r²SCAN+rVV10 predicts that CaCoSi (space group #129) has a mass density of 3.76 g/cm^3, an atomization energy per atom of 4.48 eV/atom and a density of states at the Fermi level of 0.482 per eV per atom.
r²SCAN+rVV10 gives Sc3Zr5N8 (space group #166) a cell volume per atom of 11.7 Å^3/atom.
r²SCAN+rVV10 predicts that Sc3Zr4Ge6Te (space group #59) has a net magnetization of 0.00 Bohr magnetons per atom.
r²SCAN+rVV10, against HSE06's band edges gives H in an interstitial position in Zr2O2SeS (space group #99) a donor depth below Ec of 0.10 eV, an acceptor level above the VBM of 1.37 eV, a trap depth of the deepest defect level, relative to the nearest band edge of 0.10 eV and a formation energy of interstitial H⁺ with the Fermi level at the valence band maximum of 1.27 eV.
r2SCAN gives Ni16CuGa7Al8 (space group #35) an elastic shear modulus of 61 GPa and a Young's modulus of elasticity of 164 GPa.
r²SCAN+rVV10 gives a neutral missing B atom in Zr(BH4)2F2 (space group #42) (B-rich) an E_form of 1.77 eV.
r2SCAN predicts that LaMgSi (space group #62) has a calculated bandgap of 0.00 eV.
r²SCAN+rVV10 gives a (011)-oriented AgMg3Pd(PO4)3 surface (space group #74) a surface formation energy of 1.07 J m-2.
r2SCAN gives Ni3Zn18Si19P40 (space group #1) a K0 of 94 GPa.
r2SCAN predicts that Nb2O5 (space group C2) has a net magnetization of 0.00 Bohr magnetons per atom.
r2SCAN gives ScNi4Zn (space group #216) a root mean square Fermi velocity of 3.67 10⁵ m/s, a Drude plasma frequency for E ∥ a of 4.02 eV, an unscreened plasma frequency along b of 4.02 eV and a plasma energy along the c direction of 4.02 eV.
r2SCAN predicts that ordered Sn0.5Si0.5O2 (space group #141) has a ΔEf of -2.30 eV/atom.
r²SCAN+U gives CaLa2Co2Si3O12 (space group #142) a K0 of 152 GPa.
r2SCAN predicts that ZrAlSi (space group Cmcm) has a calculated bandgap of 0.00 eV.
HSE06 predicts that SrCa3GeSi (space group P21/m) has a net magnetization of 0.00 Bohr magnetons per atom.
r2SCAN predicts that Zr3GaN (space group #63) has a cell volume per atom of 17.2 Å^3/atom.
r2SCAN predicts that YCuMg3S5 (space group #12) has a cell volume per atom of 18.1 Å^3/atom.
r²SCAN+U predicts that LiMoO2 (space group R-3m) has a calculated bandgap of 3.40 eV.
r²SCAN+rVV10 gives Y2CdSe4 (space group Imma) a K0 of 52 GPa.
r²SCAN+rVV10 predicts that Cs2GeSe3 (space group #12) has a smallest splitting between the lowest and next conduction bands near the conduction band minimum of 0.42 eV, an effective electron mass mn* in the direction of lowest mass of 1.34 mₑ, a heaviest principal electron mass of 3.46 mₑ, an abs(Ec↑ − Ec↓) of 0.00 eV, a splitting between the lowest and next conduction bands at the conduction band minimum of 0.75 eV and a smallest energy separation to the next band among states near the valence band maximum of 0.01 eV.
r²SCAN+rVV10 predicts that Li3MgGa4O7N (space group #8) has a mass density of 5.24 g/cm^3 and an atomization energy per atom of 4.77 eV/atom.
r2SCAN predicts that the (212) surface of TaW2Pd (space group P42/mmc) has a surface formation energy of 2.72 J m-2.
Experimentally, Zr2Cu3 (amorphous) has a Young's modulus of 74.5 GPa (293 K). r2SCAN predicts that Zr2Cu3 (space group I4/mmm) has an elastic shear modulus of 46 GPa and a Young's modulus of elasticity of 124 GPa.
r2SCAN predicts that HfZrAgH3 (space group #129) has an elastic shear modulus of 36 GPa and a Young's modulus of elasticity of 100 GPa.
r2SCAN predicts that a (001)-oriented SmAl4C3N surface (space group #11) has a CH4 adsorption energy ΔE_ads in the molecular state from r2SCAN of -0.09 eV.
r2SCAN gives the (11-20) surface of LuHf2Os6 (space group R-3m) a work function Φ of 4.29 eV.
r2SCAN gives V17Si40 (space group #5) (remark: the magnetic order is undecided) a maximum local moment m_max of 0.13 μ_B, a Js of 0.02 T, a magnitude of the spin polarization at the Fermi level of 6 % and an E(lowest non-FM order) − E(FM) of 0.0 meV per magnetic atom.
r2SCAN gives MgAlSi10BO24 (space group P1) a mass density of 1.58 g/cm^3, a formation energy ΔEcp relative to the most competing phases of 109 meV/atom and an atomization energy per atom of 6.33 eV/atom.
r2SCAN predicts that a (110)-oriented BiO2 surface (space group #15) has a VBM depth below vacuum of 5.13 eV.
r2SCAN gives Li2VF6 (space group #10) (remark: the magnetic order is undecided) a net magnetization of 0.11 Bohr magnetons per atom.
HSE06 predicts that In2VO4(AsO4) (space group Amm2) has a calculated bandgap of 4.17 eV.
r2SCAN gives Cs2NaLuH6 (space group #225) an elastic shear modulus of 14 GPa and a Young's modulus of elasticity of 34 GPa.